First-principles data

r2SCAN+rVV10 run on Na7C18(BH4)3 (P3m1) finished: formation energy = -0.17 eV/atom
r²SCAN run on tetragonal Sc9Co4Ga3 (#123) finished: formation energy = -0.43 eV/atom
r2SCAN+rVV10 run on CsAgHfSe3 (P21/m) finished: formation energy = -1.27 eV/atom
r²SCAN run on trigonal AlHf3N5 (#162) finished: formation energy = -1.45 eV/atom